(11-20)-plane 180° domain wall of wz-Ga0.750Sc0.250N, inversion domain boundary of armchair type, one random atomic arrangement on 240 sites, no configurational averaging by r2SCAN on r2SCAN+rVV10 geometries (remark: not checked against measurements) => domain-wall energy 283 mJ/m², average barrier to domain-wall displacement by one step with the wall constrained to stay planar 209 mJ/m²
(110) face of silicon in which every outermost atom carries one hydrogen atom, AsH3 adsorbed, A = 1.25 nm² per cell by transition-state theory on HSE06-D3(BJ)//r2SCAN+rVV10 (remark: not checked against measurements) => base-10 logarithm of the rate constant for desorption of the intact molecule in s⁻¹ at 150 °C 12.4, base-10 logarithm of the rate constant for desorption of the intact molecule in s⁻¹ at 250 °C 12.7, base-10 logarithm of the rate constant for desorption of the intact molecule in s⁻¹ at 350 °C 12.9, base-10 logarithm of the rate constant for desorption of the intact molecule in s⁻¹ at 450 °C 13.0
RP-structured Ba3Zr2O7, fully relaxed, space group I4/mmm by r2SCAN+rVV10 (remark: not checked against measurements; functionals give different space groups) => average Ba bond length 2.897 angstrom, shortest Ba–X bond (X = any bonded atom) 2.626 angstrom, effective coordination number (ECoN) of Ba 9.7, maximum atomic displacement of Ba relative to its ideal position 0.06 angstrom, average Zr bond length 2.099 angstrom, shortest Zr–X bond (X = any bonded atom) 2.093 angstrom
monoclinic HfO2 (P21/c), phosphorus-on-oxygen substitution, at the O site with 3 Hf neighbors (average distance 2.08 Å), spin moment 0 μB in the +1 charge state and 1 μB in the 0 charge state by DD-r2SCAN (remark: it has rearranged away from the named sites; a lower electronic state was found; one charge is never the lowest (negative U); such values missed their lab check) => classical (Franck-Condon) emission energy for radiative electron capture at charge +1 0.59 eV, vertical optical transition energy for electron ionization at q = 0 4.78 eV
a-SiO2/a-InGaZnO4 stack, O atom (bonded to 2 Si at 1.63 Å with an angle of 131°; 4.9 Å from the defect's centre; 5.5 Å into the amorphous SiO2 from the interface) at an O vacancy (charge 0; 3.0 Å into the amorphous SiO2 from the interface) in a stack by r2SCAN ΔSCF on HSE06 geometries (remark: atoms' shifts narrowly missed their lab check; one small model of the interface) => O 1s core-level shift relative to the same atom in the defect-free structure -0.04 eV
reactant complex of the gas-phase reaction HN(CH3)2 + Si(OH)(OSiH3)3 → H2O + Si(OSiH3)3(N(CH3)2), singlet; second reactant: a molecular model of a lone silanol; surface modeled: silica by PBE0-D3(BJ)//ωB97X-D3(BJ) (remark: not checked against measurements) => H(298 K) − ΣH(free reactants, 298 K) -27.5 kJ/mol
hydroxyl-covered monoclinic ZrO2(-111) with a bridging OH density of 4.5 × 10¹⁴ cm⁻², C atom (in C5HF6O2; bonded to 3 F and C; one of 2 alike) of reacted hexafluoroacetylacetone (enol) (split into C5HF6O2 (on Zr) and H (on O)), surface concentration Γ = 0.75 nm⁻² by PBEsol ΔSCF on r2SCAN+rVV10 geometries (remark: not checked against measurements; other products may be lower) => C 1s binding energy shift relative to gas-phase Hhfac (C bonded to 3 F and C, at 1.32, 1.34, 1.35 and 1.54 Å from its heavy neighbors) -1.35 eV
gas-phase reaction InCl(NH2)2 → In(NH2)2 + Cl by a collision-limit estimate on r2SCAN-D4//PBE0-D3(BJ) (remark: not checked against measurements) => upper-limit estimate of log10(k∞ / s⁻¹) at T = 200 °C -25.8, upper-limit estimate of log10(k∞ / s⁻¹) at T = 300 °C -18.4, upper-limit estimate of log10(k∞ / s⁻¹) at T = 400 °C -13.2
a-Al2O3 with a surface OH coverage of 7.2 per nm², reaction [C4H12NSi]* + Mo(PhEt)2 → [C4H12NSi]Mo(PhEt)* + PhEt (Mo(PhEt)2 = bis(ethylbenzene)molybdenum) at a full inhibitor layer of bis(dimethylamino)dimethylsilane (bound by SiMe2(NMe2)2 + H* → SiC4H12N* + C2H7N; 1.8 per nm²), less one molecule per cell,, cell footprint 1.11 nm², gas pressure set to 10 Pa by transition-state theory on optB88-vdW//r2SCAN+rVV10 (remark: not checked against measurements; crowded by its periodic images; from a constrained structure, not a true saddle; one patch of a glass that a learned potential made; the slab has a lower form; with estimated vibrations) => log10 of the net rate per site in s⁻¹ at 150 °C, for this reaction in the absence of competing ones -23.7, log10 of the net rate per site in s⁻¹ at 250 °C, for this reaction in the absence of competing ones -17.0, log10 of the net rate per site in s⁻¹ at 350 °C, for this reaction in the absence of competing ones -14.3
adlayer of acac on Si-terminated NiSi2(111), 1.15 nm² cell, acac: acetylacetonate by rev-vdW-DF2 => work function of the adsorbate-covered surface at 3.5 per nm² 3.64 eV, average Bader charge per adsorbate at a coverage of 3.5 nm⁻² -0.93 e, work function of the adsorbate-covered surface at 4.3 per nm² 3.24 eV, average Bader charge per adsorbate at a coverage of 4.3 nm⁻² -0.93 e, work function of the adsorbate-covered surface at 5.2 per nm² 4.40 eV, average Bader charge per adsorbate at a coverage of 5.2 nm⁻² -0.87 e
[Pd(OH)6]²⁻(aq), S = 0 state in an octahedral environment by ωB97M-V/SMD//B3LYP-D4 with no outer waters => Pd-OH bond order (Wiberg) 0.43
the gas-phase reaction SeH(OSiMe3) → Se + SiMe3(OH) by ωB97M(2)//PBE0-D3(BJ) (remark: not checked against measurements) => ΔH(298 K) of reaction 90.6 kJ/mol
gas-phase reaction Y(triaz)3 → Y(triaz)2 + triaz, triaz: 1,3-diisopropyltriazenido by PBE0-D3(BJ) (remark: not checked against measurements; the functionals disagree widely) => BDE at 298 K 467.8 kJ/mol, reaction entropy at a temperature of 298 K and a pressure of 1 bar 259 J/(mol K)
a-InGaZnO (In:Ga:Zn = 3:1:2), O atom (neighbours Zn at 1.94 Å (which has 4 O), In at 2.08 Å (5 O), In at 2.13 Å (5 O); 2.63 Å from the defect) at an O vacancy holding two H (charge 0; as two H on metals; the missing O was bonded to 4 In; nearest metals In at 1.9 Å, In at 2.2 Å, In at 2.4 Å, In at 2.4 Å and Ga at 3.4 Å) by HSE06 ΔSCF on r2SCAN geometries (remark: not checked against measurements; a learned potential made the glass) => ΔEB(O 1s) with respect to the pristine-film O average -0.66 eV
MgO, iron-on-magnesium substitution, defect conc. 1E20/cm3, q = +1, 5 unpaired e⁻, excl. free-carrier scattering by PBEsol (partly with r2SCAN force constants) + T-matrix and Boltzmann transport (remark: the same calculation in r2SCAN missed its lab check on dopants that give free carriers; leaves out scattering by the defect's spin or reorientation) => LTC at 300 K with the defect modelled solely by its mass difference ΔM 47.2 W/(m K)
[Co(NH3)3(OH)]⁺ in aqueous solution, tetrahedral, quartet by ωB97M-V/SMD//B3LYP-D4 with no outer waters => ε_HOMO -9.643 eV, LUMO energy level (E_LUMO, potentially a diffuse state) 0.704 eV, ΔG_solv (implicit solvent) -312.1 kJ/mol, molecular dipole moment referenced to the center of mass 10.12 D
perovskite SrTiO3 with 1 Al for Ti and 1 Nb for Ti in 8 formula units, lowest arrangement found, stress-free, space group Pm by r2SCAN+rVV10 (remark: not checked against measurements) => average Sr bond length 2.726 angstrom, shortest Sr–X bond (X = any bonded atom) 2.619 angstrom, effective coordination number (ECoN) of Sr 11.3, maximum atomic displacement of Sr relative to its ideal position 0.09 angstrom, average Ti bond length 1.950 angstrom, shortest Ti–X bond (X = any bonded atom) 1.883 angstrom
AlN in non-crystalline form, one N2 molecule, lowest-energy site in one cell, centered 2.27 Å from the nearest atom of the pristine glass, shortest contact N–Al 2.11 Å by r2SCAN on r2SCAN+rVV10 geometries (remark: not checked against measurements; a learned potential made the glass; for the intact gas, which may also react with the glass; the gas is partly an ion, which semilocal DFT favours) => incorporation energy relative to the isolated gas species (negative if bound) 3.35 eV
anatase TiO2 (I41/amd), lithium-on-titanium substitution by DD-RSH-CAM (remark: this charge state isn't settled) => dNN(Li–O) at q = +2 1.75 angstrom, magnitude of the Li displacement from its lattice site for defect charge +2 0.64 angstrom, dNN(Li–O) at q = +1 1.76 angstrom, magnitude of the Li displacement from its lattice site for defect charge +1 0.55 angstrom, dNN(Li–O) at q = 0 1.86 angstrom, magnitude of the Li displacement from its lattice site for defect charge 0 0.53 angstrom
initially bare wurtzite ZnO (10-10) (6.0 nm⁻² O → S), reaction O(surface) + H2S(g) → S(surface) + H2O(g), surface area of 1.34 nm² per cell by rev-vdW-DF2//r2SCAN+rVV10 (remark: not checked against measurements) => mean reaction energy between zero coverage and this coverage -0.90 eV, interval-averaged reaction energy (coverage from 4.5/nm² to the current coverage) -0.63 eV
gaseous PGMEA, name: 1-methoxy-2-propyl acetate by binary-encounter-Bethe (BEB) theory on Hartree-Fock orbitals with an ωB97M-V threshold (remark: not checked against measurements) => electron ionization (EI) cross-section peak energy 86 eV
S in place of one Mo atom 2.1 Å below the Mo(110) surface by RPBE on rescaled rev-vdW-DF2 geometries (remark: the same calculation in rev-vdW-DF2 missed its lab check on pure metals) => ΔE for host + H2S(g) → host with S replacing one Mo + H2(g) + Mo(s) 1.80 eV, segregation energy relative to the equivalent site 4.4 Å below the surface (negative if this site is favored) 0.15 eV
TaHCp2(NH) adsorbed on N-terminated ε-TaN(10-11) by r2SCAN+rVV10//rev-vdW-DF2 (remark: the same calculation in rev-vdW-DF2 missed its lab check) => formation energy relative to Ta(s), CH4(g), NH3(g) and H2(g) 7.66 eV
hydrogenated amorphous silicon carbonitride (SiCN:H) with 39% H (modelled as Si36N22C28H54), reaction Si-C + CH3OH → Si-OCH3 + H-C of one molecule with one Si-C bond, at one 1.9 Å bond picked as typical, with the attacked Si bonded to 1 N and 3 C, and the leaving C to 1 H and 3 Si at angles of 104°, 110° and 121° to the bond by r2SCAN on r2SCAN+rVV10 geometries (remark: not checked against measurements; the glass is a bond-switching model) => relative energy ΔE of the reactant complex (free gas + empty glass = 0) -0.21 eV
m-Hf0.5Zr0.5O2 (space group P21/c) with substitutional La at 6.25% and Si at 3.12% of cation sites plus charge-compensating vacancies at 1.56% of O sites, unstressed, disorder represented by a single Zr15Hf14La2SiO63 quasirandom cell by DFT-HSE06 (remark: not checked against measurements) => direction-averaged optical permittivity 4.28
Si-rich a-SiN:H with 13 at.% H (Si52N56H16 model), reaction Si-N + H2 → Si-H + H-N of one molecule with one Si-N bond, at one 1.79 Å bond picked as typical, with the attacked Si bonded to 1 H, 2 N and 1 Si, and the leaving N to 3 Si at angles of 108° and 115° to the bond, with the molecule beside it, before it reacts by r2SCAN+rVV10 (remark: the glass is a bond-switching model) => Bader charge on Si at the site of attack 2.05 e, atoms-in-molecules (AIM) net charge of the leaving nitrogen -2.29 e, AIM charge on the attacking hydrogen atom from the reactant molecule 0.00 e, Bader effective charge of the H atom that undergoes transfer -0.04 e
a free-standing (111) film of 5 cation layers cut from polar orthorhombic (Pca21) Hf0.5Zr0.5O2, polar axis c, Hf and Zr in alternate planes, with 1 × (3 O replaced by 2 N) on each face per 45 Å² cell by r2SCAN on r2SCAN+rVV10 geometries (remark: not checked against measurements; includes the effect of the field from its faces' net charge) => excess energy normalised to surface area, averaged over both sides, taking the crystal and free NH3 and H2O at 0 K as zero 3.161 J/m², E − E_ref (ref.: bulk monoclinic P21/c with isolated NH3 and H2O at 0 K) 950.1 meV per cation, substitution energy relative to the bare film per 3 O replaced with 2 N, with NH3 as reactant and H2O as product (negative if favourable) 4.950 eV
a-InGaZnO (In:Ga:Zn = 2:1:3), H atom (neighbours In at 1.93 Å (which has 5 O), In at 2.00 Å (5 O); nearest O at 2.54 and 2.59 Å) at an O vacancy holding one H (charge 0; as H on metal; the missing O was bonded to 3 In and 1 Zn; nearest metals In at 2.0 Å, In at 2.1 Å, Zn at 2.4 Å, Zn at 3.2 Å and Zn at 3.2 Å) by HSE06 on r2SCAN geometries (remark: not checked against measurements; a learned potential made the glass; it may ionize in a larger cell; this form is never the stable one in HSE06) => isotropic hyperfine constant A_iso of ¹H 12.5 MHz, A_min(¹H) (hyperfine principal value of smallest magnitude) 11.7 MHz, ¹H A-tensor principal value (middle by absolute value) 11.8 MHz, A_max(¹H) (hyperfine principal value of largest magnitude) 14.0 MHz
an isolated pair of neutral He and Mn atoms, lowest electronic state found, relative to the separate atoms by scalar-relativistic r2SCAN (remark: not checked against measurements) => interaction energy at a separation of 3.25 Å 0.055 eV
reaction Ru(cymene)(chd)* → Ru(cyclo[C(CH(CH3)2)CHCHC(CH2)CHCH])(chd)* + H* on Ru(0001) precovered with 5.7 NH per nm², 1.59 nm² cell, chd: 1,3-cyclohexadiene, cymene: p-cymene by r2SCAN+rVV10//rev-vdW-DF2 (remark: the same calculation in rev-vdW-DF2 missed its lab check on clean surfaces' barriers; any barrier to entering the layer is left out) => apparent activation barrier, referenced to the gas-phase reactant -0.87 eV
Si DB backed by three C atoms near the 4H-SiC(0001)/Al2O3 interface, 0.8 Å into the 4H-SiC from interface 1, the Si face, (0001), of 4H-SiC against Al2O3, total charge 0, reaction: Si• + H2 → Si-H + H by r2SCAN + transition-state theory with a kT/h prefactor (remark: one path at one site in one model; the same calculation in HSE06 missed its lab check) => log10 of the ZPE-corrected forward rate constant in s⁻¹ at 125 °C 7.9, log10 of the ZPE-corrected forward rate constant in s⁻¹ at 400 °C 10.2
gas-phase dissociation Ru(allyl)Br → RuBr + allyl by ωB97M-V//ωB97X-D3(BJ) (remark: not checked against measurements; unsure, as CCSD(T) disagrees) => dissociation energy at 0 K 2.88 eV